First-principles data

When Sn-doped SrTiO3 perovskite (5 Sn replacing Ti per 8 f.u.) (monodomain at 0 K and constant strain, one unstressed quasi-random configuration, SG P1, pseudocubic lattice parameters a ≤ b ≤ c) is calculated with DFT (LDA) (remark: the same calculation in r2SCAN+rVV10 missed its lab check; the cell is polar, so this may be a frozen ferroelectric's response; omits the quantum motion that keeps real SrTiO3 non-polar), the smallest eigenvalue of the static dielectric tensor is 25.1, the intermediate principal static dielectric constant is 40.5 and the largest principal component of the total (electronic + ionic) static dielectric tensor is 43.2.
When a perovskite SrTiO3/LaScO3 (111) superlattice (2 and 2 cation planes in turn, stress-free, space group P1, pseudocubic axes a ≤ b ≤ c, single domain at 0 K and fixed strain) is calculated with r²SCAN+rVV10 with PBEsol's Born charges and ε∞ (remark: this method missed its lab check; the cell is polar, so this may be a frozen ferroelectric's response; omits the quantum motion that keeps real SrTiO3 non-polar), the smallest eigenvalue of the static dielectric tensor is 43.8, the intermediate principal static dielectric constant is 49.0 and the largest principal component of the total (electronic + ionic) static dielectric tensor is 52.0.
We ran DFT-PBEsol on Mg-substituted rutile TiO2 (8-f.u. supercell, 1 Mg_Ti, 1 oxygen vacancy) (lowest-energy config. found, (110) film, 0% biaxial strain, SG Cm, ideal rutile axes a ≤ b, single-domain, 0 K, const. strain) (remark: the same calculation in r2SCAN+rVV10 missed its lab check; for one orientation of the dopants; the cell is polar, so this may be a frozen ferroelectric's response; undoped rutile TiO2 comes out much too soft) and found that its smallest eigenvalue of the static dielectric tensor is 71.7, its intermediate principal static dielectric constant is 102 and its largest principal component of the total (electronic + ionic) static dielectric tensor is 141.
When the anatase polymorph of TiO2 with 1 Ti-site vacancy and substitution of 4 O by F per 8 formula units (most stable configuration found, cell and ions fully relaxed, P2 symmetry, ideal anatase axes (a ≤ b), single-domain response at fixed strain, T = 0 K) is calculated with DFT-PBEsol (remark: the same calculation in r2SCAN+rVV10 missed its lab check), the smallest eigenvalue of the static dielectric tensor is 21.0, the intermediate principal static dielectric constant is 51.9 and the largest principal component of the total (electronic + ionic) static dielectric tensor is 66.8.
When Y-substituted rutile TiO2 (8-f.u. supercell, 2 Y_Ti, 1 oxygen vacancy) ((101) layer lattice-matched by strain to SnO2, lowest in energy of the arrangements tried, space group P1, parent rutile cell axes, single domain under constant strain at 0 K) is calculated with r²SCAN+rVV10 with PBEsol's Born charges and ε∞ (remark: this method missed its lab check; undoped rutile TiO2 comes out much too soft), the smallest eigenvalue of the static dielectric tensor is 13.6, the intermediate principal static dielectric constant is 43.9 and the largest principal component of the total (electronic + ionic) static dielectric tensor is 47.0.
We ran r²SCAN+rVV10 with PBEsol's Born charges and ε∞ on TiO2 (anatase, 8 f.u.) with P on 1 of the Ti sites and N on 1 of the O sites (most stable configuration found, cell and ions fully relaxed, P1 symmetry, ideal anatase axes (a ≤ b), single-domain response at fixed strain, T = 0 K) (remark: this method missed its lab check; the cell is polar, so this may be a frozen ferroelectric's response) and found that its smallest eigenvalue of the static dielectric tensor is 21.5, its intermediate principal static dielectric constant is 45.0 and its largest principal component of the total (electronic + ionic) static dielectric tensor is 54.1.
When rutile-type TiO2 with 1 substitutional Y on the Ti sublattice and 1 interstitial Li per 8-formula-unit cell (lowest in energy of the configurations sampled, zero-stress P1 structure, undistorted rutile axes a ≤ b, monodomain at 0 K with strain held fixed) is calculated with DFT-PBEsol (remark: the same calculation in r2SCAN+rVV10 missed its lab check; the cell is polar, so this may be a frozen ferroelectric's response; undoped rutile TiO2 comes out much too soft), the smallest eigenvalue of the static dielectric tensor is 19.4, the intermediate principal static dielectric constant is 66.8 and the largest principal component of the total (electronic + ionic) static dielectric tensor is 73.4.
We ran DFT-PBEsol on Sc-substituted rutile TiO2 (8-f.u. supercell, 2 Sc_Ti, 1 oxygen vacancy) (lowest-energy configuration found, (001) film under +2% biaxial strain, space group Imm2, ideal rutile axes with a ≤ b, single domain, 0 K, constant strain) (remark: the same calculation in r2SCAN+rVV10 missed its lab check; undoped rutile TiO2 comes out much too soft) and found that its smallest eigenvalue of the static dielectric tensor is 17.9, its intermediate principal static dielectric constant is 40.0 and its largest principal component of the total (electronic + ionic) static dielectric tensor is 97.8.
When Y-substituted rutile TiO2 (8-f.u. supercell, 2 Y_Ti, 1 oxygen vacancy) (lowest-energy configuration found, (001) film under +2% biaxial strain, space group Imm2, ideal rutile axes with a ≤ b, single domain, 0 K, constant strain) is calculated with DFT-PBEsol (remark: the same calculation in r2SCAN+rVV10 missed its lab check; undoped rutile TiO2 comes out much too soft), the smallest eigenvalue of the static dielectric tensor is 14.1, the intermediate principal static dielectric constant is 39.8 and the largest principal component of the total (electronic + ionic) static dielectric tensor is 63.0.
We ran DFT-PBEsol on Sn-doped BaTiO3 perovskite (3 Sn replacing Ti per 8 f.u.) (one quasi-random cell, stress-free, space group Cm, pseudocubic axes a ≤ b ≤ c, single domain at 0 K and fixed strain) (remark: the same calculation in r2SCAN+rVV10 missed its lab check; the cell is polar, so this may be a frozen ferroelectric's response) and found that its smallest eigenvalue of the static dielectric tensor is 27.7, its intermediate principal static dielectric constant is 33.6 and its largest principal component of the total (electronic + ionic) static dielectric tensor is 36.0.
When TiO2 in the anatase structure with 1 interstitial Mg accompanying 1 Mg-for-Ti substitution per 8 formula units (most stable configuration found, cell and ions fully relaxed, P1 symmetry, ideal anatase axes (a ≤ b), single-domain response at fixed strain, T = 0 K) is calculated with DFT-PBEsol (remark: the same calculation in r2SCAN+rVV10 missed its lab check; the cell is polar, so this may be a frozen ferroelectric's response), the smallest eigenvalue of the static dielectric tensor is 21.9, the intermediate principal static dielectric constant is 39.3 and the largest principal component of the total (electronic + ionic) static dielectric tensor is 63.1.
When rutile TiO2 with 1 Ti replaced by Si in a supercell of 8 formula units (monodomain P1 phase at 0 K, epitaxially strained in the (101) plane to match SnO2, ideal rutile parent axes, fixed-strain conditions) is calculated with r²SCAN+rVV10 with PBEsol's Born charges and ε∞ (remark: this method missed its lab check; the cell is polar, so this may be a frozen ferroelectric's response; undoped rutile TiO2 comes out much too soft), the smallest eigenvalue of the static dielectric tensor is 50.9, the intermediate principal static dielectric constant is 80.3 and the largest principal component of the total (electronic + ionic) static dielectric tensor is 114.
When a (001) superlattice of rutile TiO2 and SnO2 (7 and 1 cation planes in turn, stress-free, space group Pmna, the ideal rutile cell's axes a ≤ b, single domain at 0 K and fixed strain) is calculated with DFT (LDA) (remark: the same calculation in r2SCAN+rVV10 missed its lab check; undoped rutile TiO2 comes out much too soft), the smallest eigenvalue of the static dielectric tensor is 194, the intermediate principal static dielectric constant is 197 and the largest principal component of the total (electronic + ionic) static dielectric tensor is 248.
We ran r²SCAN+rVV10 with PBEsol's Born charges and ε∞ on perovskite-type SrZrO3 ((111) epilayer, in-plane strain -2%, space group P21/c, pseudocubic a ≤ b ≤ c, monodomain, strain clamped, T = 0 K) (remark: not checked against measurements) and found that its smallest eigenvalue of the static dielectric tensor is 27.4, its intermediate principal static dielectric constant is 28.4 and its largest principal component of the total (electronic + ionic) static dielectric tensor is 33.5.
We ran r²SCAN+rVV10 with PBEsol's Born charges and ε∞ on a perovskite SrTiO3/SrHfO3 (001) superlattice (1 and 1 cation planes in turn, stress-free, space group Pc, pseudocubic axes a ≤ b, single domain at 0 K and fixed strain) (remark: this method missed its lab check; the cell is polar, so this may be a frozen ferroelectric's response; its symmetry isn't settled; omits the quantum motion that keeps real SrTiO3 non-polar) and found that its smallest eigenvalue of the static dielectric tensor is 38.0, its intermediate principal static dielectric constant is 47.1 and its largest principal component of the total (electronic + ionic) static dielectric tensor is 65.2.
We ran DFT-PBEsol on a rutile-type TiO2–GeO2 superlattice with (001) interfaces (alternating 5 and 1 cation planes, relaxed to zero stress, space group C2/m, ideal rutile axes with a ≤ b, single-domain response at constant strain and 0 K) (remark: the same calculation in r2SCAN+rVV10 missed its lab check; undoped rutile TiO2 comes out much too soft) and found that its smallest eigenvalue of the static dielectric tensor is 114, its intermediate principal static dielectric constant is 170 and its largest principal component of the total (electronic + ionic) static dielectric tensor is 210.